Simulation summary

## single layer of NbOI2-type NbOCl2, biaxially strained by -1%, homogeneous polarization reversal with the lattice clamped
r2SCAN+rVV10 results
remark: not checked against measurements
energy barrier for polarization switching: 5.73 meV per 8-atom cell